Computed values

formula & space group & functional & remark & formation enthalpy [eV/atom] & measured \\
\hline
indium aluminum antimonide InAlSb$_2$ & #156 & PBE & doubtful: it includes the strain energy of another functional's geometry & -0.13 & - \\
iron oxide Fe$_4$O$_5$ & #63 & PBEsol & not the ground state; doubtful: it includes the strain energy of another functional's geometry & -1.15 & - \\
cadmium scandium sulfide CdSc$_2$S$_4$ & #39 & LDA & - & -1.38 & - \\
scandium lead tin oxide Sc$_2$PbSnO$_6$ & #148 & LDA & - & -2.63 & - \\
Sc4InN5 & I4/mmm & SevenNet-l3i5+D3(BJ) (machine-learned potential) & - & -1.65 & - \\
scheelite hafnium germanate & - & PBEsol & doubtful: it includes the strain energy of another functional's geometry & -2.71 & - \\
iron manganese boride FeMnB & #69 & MACE-MPA-0 (machine-learned potential) & - & -0.35 & - \\
LiTaO3 & R-3c & LDA & doubtful: it includes the strain energy of another functional's geometry & -3.00 & LiTaO3 (hexagonal, R3c): formation enthalpy = -2.9418 eV/atom (298 K) \\
molybdenum aluminum nitride MoAlN & #129 & PET-MAD-S 1.6 (machine-learned potential) & - & -0.26 & - \\
Ga$_2$SbAs & #31 & r²SCAN & - & -0.32 & - \\
cadmium zinc telluride CdZn$_3$Te$_4$ & #6 & PBE & doubtful: it includes the strain energy of another functional's geometry & -0.45 & - \\
Sr2NbZrO6 & I4/m & PBEsol & - & -3.17 & - \\